alpha-aluminum(III) oxide (space group R-3c), Ir_Al center, charge -1, spin 1/2, about C1 symmetry, nucleus: O with 3 Al at 1.78 to 1.93 Å and 1 Ir at 2.27 Å, 2.27 Å from the atom with the most spin by HSE06 → local p-channel spin population (PAW-sphere projection) 0.093 electrons
hafnium(IV) oxide (space group Pca2_1), Sr_Hf-Sr_Hf, charge -1, spin 1/2, about C1 symmetry, nucleus: O with 1 O at 2.06 Å, 2 Hf at 2.09 to 2.10 Å and 1 Sr at 2.33 Å, with the most spin by HSE06 (remark: the electron may be partly the host's own) → local p-channel spin population (PAW-sphere projection) 0.519 electrons
aluminium nitride, Ge_Al-S_N, charge -1, spin 1/2, about Cs symmetry, nucleus: N with 4 Al at 1.86 to 1.92 Å, 3.11 Å from the atom with the most spin, mean of 2 alike by HSE06 → local p-channel spin population (PAW-sphere projection) 0.009 electrons
monoclinic zirconium(IV) oxide, Ge_Zr-Ge_Zr, charge -1, spin 1/2, about C1 symmetry, nucleus: O with 1 Ge at 1.83 Å and 2 Zr at 2.11 to 2.18 Å, 1.83 Å from the atom with the most spin by HSE06 (remark: this charge is never the stable one) → local p-channel spin population (PAW-sphere projection) 0.054 electrons
wurtzite GaN (space group P63mc), Al on Ga's site next to Li on Ga's site, charge -1, spin 1/2, about C1 symmetry, nucleus: Li with 3 N at 1.96 to 1.98 Å, part of the defect, 2.45 Å from the atom with the most spin by HSE06 → local p-channel spin population (PAW-sphere projection) 0.001 electrons